HSE06 predicts that C_O (4-fold site) in orthorhombic Ga2Ca2O5 in #46 (1 out of 20) has a length of lattice vector a of 14.61 angstrom, a lattice constant b of 5.580 angstrom, a lattice parameter c of 5.416 angstrom, an average nearest-neighbor distance at the 2-coordinate dopant site of 1.967 angstrom and a relative change in volume per atom of 1.312 %.
HSE06 predicts that monoclinic HgCd5Te6 in #5 has a length of lattice vector a of 14.68 angstrom, a lattice constant b of 6.561 angstrom, a lattice parameter c of 9.285 angstrom, a density ρ of 5.984 g/cm³, a mean nearest-neighbour (NN) spacing of 2.841 angstrom and a β (conventional cell) of 108.4 °.
PBEsol predicts that Ta_Zr in orthorhombic ZrBaO3 in #74 (1 out of 8) (remark: doubtful: the cell's symmetry or starting geometry may have kept it from a lower structure) has a length of lattice vector a of 5.891 angstrom, a lattice constant b of 8.342 angstrom and a lattice parameter c of 5.891 angstrom.
r2SCAN predicts that cubic ZnNb3 in #223 has a length of lattice vector a of 5.148 angstrom.
r2SCAN+D3(BJ) gives Te_I in monoclinic PoSbI in #12 (1 out of 12) a length of lattice vector a of 13.93 angstrom, a lattice constant b of 4.343 angstrom, a lattice parameter c of 9.412 angstrom, an average nearest-neighbor distance at the 2-coordinate dopant site of 2.908 angstrom and a relative change in volume per atom of -0.632 %.
HSE06 predicts that H_O in cubic Y2O3 (1 out of 24) has a length of lattice vector a of 10.60 angstrom, an average nearest-neighbor distance at the 4-coordinate dopant site of 2.358 angstrom and a relative change in volume per atom of 0.245 %.
PBEsol predicts that a film with its surfaces parallel to the (001) planes of Ni2Mo (slab thickness of about 11 Å) has a length of lattice vector a of 2.586 angstrom, a mean nearest-neighbour (NN) spacing of 2.520 angstrom and a vertical height h between the lowest and highest atoms of 8.909 angstrom.
r2SCAN+rVV10 predicts that NbW3Se6Te2 in P3m1 has a length of lattice vector a of 3.399 angstrom and a lattice parameter c of 26.57 angstrom.